Simulation summary

amorphous InGaZnO₄ (quenching rate = 3 K/ps) with one O atom replaced by N, at an O site originally bonded to Ga at 1.82 Å, Zn at 1.91 Å, In at 2.07 Å
functional: DFT-r2SCAN
remark: a learned potential made the glass; not checked against measurements, and a related check on crystals missed; one site in one model; in a larger cell the conduction band may take its electrons
O vacancy filling energy relative to ½N₂ (q = 0 empty, q = -1 filled, EF at the CBM, negative if exothermic): 0.39 eV
O vacancy filling energy relative to ½N₂ (q = +2 empty, q = -1 filled, EF at the CBM, negative if exothermic): -0.76 eV